{"compound": "the reaction ZrCl4* + SiCl3* → ZrCl3* + SiCl4* on Si-terminated ZrSi2(021) (axes c < a < b)", "method": "rev-vdW-DF2", "remark": "this method missed its lab check; close to its periodic image, so may depend on the cell's size; a lower path, on which other bonds change too, may exist; further bonds break past the saddle", "transition-state energy relative to the separately adsorbed reactants [eV]": 1.58}
{"compound": "zinc-blende gallium monoarsenide", "space_group": "F-43m, cubic", "system": "hydrogen interstitial defect neighboring a gallium antisite on the arsenic site (H_i–Ga_As), charge 0, spin 1/2, about Cs symmetry, nucleus: As with 4 Ga at 2.44 to 2.47 Å, 3.95 Å from the atom with the most spin, mean of 2 alike", "method": "r2SCAN on HSE06 geometries", "remark": "the isotropic part lacks core polarization; in a test radical the isotropic part was over 25% off the all-electron value", "⁷⁵As isotropic hyperfine coupling constant a_iso [MHz]": 35.0, "⁷⁵As anisotropic HFCC (A∥ − A_iso)/2 [MHz]": 14.5}
{"compound": "a-Ga-Zn-O (cation ratio Ga:Zn = 1:5)", "system": "O atom (neighbours Ga at 1.85 Å (which has 3 O), Ga at 1.93 Å (5 O), Zn at 2.10 Å (4 O), Zn at 2.20 Å (4 O); 2.34 Å from the defect) at an O vacancy with one H 2.4 Å away (charge 0; as H on metal; the missing O was bonded to 1 Ga and 3 Zn; the metals nearest to the vacant site are Ga at 1.7 Å, Zn at 2.1 Å, Zn at 2.1 Å, Zn at 2.5 Å and Ga at 3.2 Å)", "method": "LAK on r2SCAN geometries", "remark": "not checked against measurements; a learned potential made the glass; this form is never the stable one in HSE06", "isotropic ¹⁷O hyperfine constant a_iso [MHz]": -61.3, "principal ¹⁷O hyperfine coupling constant of smallest magnitude [MHz]": -48.5, "intermediate-magnitude principal value of the ¹⁷O hyperfine tensor [MHz]": -48.6, "largest-magnitude ¹⁷O A-tensor principal component [MHz]": -86.8}
{"compound": "amorphous AlF3", "system": "ligand transfer F* + BCl3 → Cl* + BFCl2, which hands Cl to a top Al atom (originally bonded to 5 F), 1.39 nm² cell", "method": "transition-state theory on ωB97M-V//r2SCAN+rVV10", "remark": "r2SCAN+rVV10 missed its lab check on barriers; one site of one small amorphous model; the barrier may be largely the molecule's release from another site", "log10 of the reaction rate per free site (s⁻¹) from the gas at 1 Torr and 150 °C": 2.3, "log10 of the reaction rate per free site (s⁻¹) from the gas at 1 Torr and 250 °C": 2.0, "log10 of the reaction rate per free site (s⁻¹) from the gas at 1 Torr and 350 °C": 1.9, "log10 of the kinetic constant in s⁻¹ for the adsorbed molecule passing over the barrier at 150 °C": 5.7, "log10 of the kinetic constant in s⁻¹ for the adsorbed molecule passing over the barrier at 250 °C": 6.9, "log10 of the kinetic constant in s⁻¹ for the adsorbed molecule passing over the barrier at 350 °C": 7.7}